Simulation summary

Na$_5$CuO$_4$ (sodium copper oxide) [C2/m, monoclinic]; GGA-PBEsol; lowest zone-centre optic mode frequency (negative when imaginary) 119.9 cm^-1
Al3 As2 N1 [Cmc2$_1$, orthorhombic]; GGA-PBEsol; polycrystalline longitudinal sound velocity 6.613 km s⁻¹; polycrystalline transverse sound velocity 3.618 km s⁻¹; Debye temperature Θ$_D$ from the average sound velocity 462.2 K
O4 Sc4 Si1 Sn1 [Cmmm, orthorhombic]; GGA-PBEsol (remark: doubtful: the cell and its end members may not have kept one structure); enthalpy of mixing ΔH$_{mix}$ from the I4/mmm end members Sc$_2$SnO$_2$ and Sc$_2$SiO$_2$ 3.778 meV atom⁻¹
Zr-Nb-Al-Ga compound Zr$_2$Nb$_2$AlGa [Cmcm, orthorhombic]; DFT-LDA (remark: doubtful: it includes the strain energy of another functional's geometry); formation enthalpy -0.37 eV/atom